DFT results

amorphous InGaZnO4 quenched at 270 K/ps, Zn atom (bonded to 4 O and 1 H; to 5 O without the defect; 1.80 Å from the defect) at an O vacancy holding one H (charge +1; as H on metal; the missing O was bonded to 2 In, 1 Ga and 1 Zn; nearest metals In at 2.0 Å, Zn at 2.2 Å, In at 2.8 Å, Ga at 3.3 Å and Ga at 3.5 Å) by LAK on r2SCAN geometries (remark: such values missed their lab check; a learned potential made the glass; includes a lasting rearrangement of the glass) → ⁶⁷Zn quadrupolar coupling constant C_Q -12.6 MHz